Calculated properties

[PBEsol on HSE06 geometries] wurtzite gallium(III) nitride (space group P63mc), As incorporated on the N sublattice adjacent to Mn incorporated on the Ga sublattice, charge +2, spin 1, about C3v symmetry, nucleus: Ga with 4 N at 1.94 to 1.98 Å, 4.75 Å from the atom with the most spin (remark: the isotropic part lacks core polarization): ⁶⁹Ga isotropic hyperfine coupling = 1.39 MHz, axial hyperfine coupling constant b of ⁶⁹Ga (with A∥ = a + 2b) = 0.28 MHz